DFT results

Crystal & Symmetry & Theory & Absorption threshold for vertical transitions at α = 1 μm⁻¹ [eV] & Calculated optical absorption onset relative to Eg [eV] & Absorption threshold for vertical transitions at α = 10 μm⁻¹ [eV] & Absorption coefficient at 589 nm from direct transitions [per μm] & Photovoltaic efficiency limit of a 0.5 μm film from direct optical transitions [%] \\
\hline
In2TeO6 & Pnnm & r2SCAN shifted to the HSE06 gap & 4.07 & 0.67 & 4.81 & 0.00 & 0.1 \\
MgSn(CO3)2 & R-3 & r2SCAN shifted to the HSE06 gap & 5.05 & 0.12 & 5.05 & 0.00 & 0.0 \\